* RuTlTeO6 (P312, No. 149), Va_O⁰ defect, supercell size: 27 atoms: r2SCAN meta-GGA average DOS within approximately ±0.4 eV of the Fermi level 0.234 states/eV per atom, spin polarisation near the Fermi level -45.70 %, M_tot per cell 5.141 μ_B, maximum site-projected spin moment 1.500 μ_B
* TaMoN (tantalum molybdenum nitride) (P4/nmm, No. 129), Li_Mo defect, 12.5% Li doping: DFT (PBEsol) average DOS within approximately ±0.4 eV of the Fermi level 0.359 states/eV per atom
* Y4IrTe3 (Cmmm), Lu substituting for Y (next to 2 Ir and 4 Te), 1 in 16: optB88-vdW average DOS within approximately ±0.4 eV of the Fermi level 0.629 states/eV per atom
* intermetallic Ba5Sr4Ca4 (P-1, No. 2), Va_Ba⁰ defect (site 1 of 3), supercell size: 26 atoms: DFT (PBEsol) average DOS within approximately ±0.4 eV of the Fermi level 1.504 states/eV per atom
* intermetallic Mg3Zn8Al (Cm, No. 8): HSE06 hybrid DFT average DOS within approximately ±0.4 eV of the Fermi level 0.244 states/eV per atom
* Fe5Co6Si (Immm), neutral Fe vacancy (site 2 of 3), 24-atom cell: GAM average DOS within approximately ±0.4 eV of the Fermi level 0.560 states/eV per atom, spin polarisation near the Fermi level -43.13 %, M_tot per cell 44.69 μ_B, maximum site-projected spin moment 2.958 μ_B
* Ca2CuO3 (calcium copper oxide) (Immm, No. 71), In_Cu defect, on 1 of 5 sublattice sites: HSE06 hybrid DFT average DOS within approximately ±0.4 eV of the Fermi level 0.111 states/eV per atom
* intermetallic ZrTi3Pd12 (P4/mmm, No. 123), Va_Ti⁰ defect (site 1 of 2), supercell size: 32 atoms: r2SCAN meta-GGA average DOS within approximately ±0.4 eV of the Fermi level 0.398 states/eV per atom
* MoPd9Ag2 (P4/mmm), neutral Pd vacancy (site 2 of 4), 24-atom cell: BEEF-vdW average DOS within approximately ±0.4 eV of the Fermi level 0.945 states/eV per atom
* MnRhIrSi (manganese rhodium iridium silicide) (F-43m, No. 216): r2SCAN+rVV10 average DOS within approximately ±0.4 eV of the Fermi level 0.259 states/eV per atom, spin polarisation near the Fermi level 63.89 %, maximum site-projected spin moment 3.863 μ_B
* Y2IrNi (Fm-3m): mBEEF average DOS within approximately ±0.4 eV of the Fermi level 0.539 states/eV per atom
* Ni4ZnO8 (R-3m), neutral Zn-on-Ni antisite (site 2 of 2), 26-atom cell: r2SCAN meta-GGA (remark: not the ground state) average DOS within approximately ±0.4 eV of the Fermi level 0.190 states/eV per atom, spin polarisation near the Fermi level 9.47 %, M_tot per cell 3.57 μ_B, maximum site-projected spin moment 1.584 μ_B
* Sc3SiC (Pm-3m, No. 221), C_Si⁰ defect, supercell size: 35 atoms: HSE06 hybrid DFT average DOS within approximately ±0.4 eV of the Fermi level 0.424 states/eV per atom
* Ni2Zn3Sn2 (P63/mmc): DFT (PBEsol) average DOS within approximately ±0.4 eV of the Fermi level 0.281 states/eV per atom
* Ta6AlGe (tantalum aluminum germanide) (Pm-3, No. 200), As_Ge defect, on 1 of 4 sublattice sites: DFT (PBEsol) average DOS within approximately ±0.4 eV of the Fermi level 1.018 states/eV per atom
* Ag6InAl (P4/mmm), Pb substituting for Ag (next to 8 Ag, 2 Al and 2 In), 1 in 24: DFT (PBEsol) average DOS within approximately ±0.4 eV of the Fermi level 0.283 states/eV per atom
* intermetallic Mg3YNi8 (R3m, No. 160), Cd_Mg defect (next to 4 Mg and 12 Ni), on 1 of 12 sublattice sites: MGGAC average DOS within approximately ±0.4 eV of the Fermi level 0.852 states/eV per atom
* Pt4PdS8 (platinum palladium sulfide) (R-3m, No. 166), Pd_i⁰ defect, supercell size: 26 atoms: GFN1-xTB (tight binding) average DOS within approximately ±0.4 eV of the Fermi level 0.386 states/eV per atom
* intermetallic SrPdAuGa2 (Cmme, No. 67): rev-vdW-DF2 average DOS within approximately ±0.4 eV of the Fermi level 0.500 states/eV per atom
* intermetallic NbIrNi4 (F-43m, No. 216), Nb_Ir⁰ defect, supercell size: 24 atoms: HSE06 hybrid DFT average DOS within approximately ±0.4 eV of the Fermi level 0.679 states/eV per atom
* Ba3SrMg8 (P3m1): DFT (PBEsol) average DOS within approximately ±0.4 eV of the Fermi level 0.821 states/eV per atom
* MgIrP (P31m), neutral O interstitial, 27-atom cell: HSE06 hybrid DFT average DOS within approximately ±0.4 eV of the Fermi level 0.170 states/eV per atom
* intermetallic Sc2IrCo (P4/mmm, No. 123), H_i⁰ defect, supercell size: 32 atoms: r2SCAN meta-GGA average DOS within approximately ±0.4 eV of the Fermi level 0.344 states/eV per atom, spin polarisation near the Fermi level 12.86 %, M_tot per cell 3.249 μ_B, maximum site-projected spin moment 1.254 μ_B
* La3Pt2NiIn3 (P31m), neutral In interstitial, 27-atom cell: SOGGA (remark: doubtful: the average over energy may be far from the value at the Fermi level itself, and can even change the other way) average DOS within approximately ±0.4 eV of the Fermi level 0.582 states/eV per atom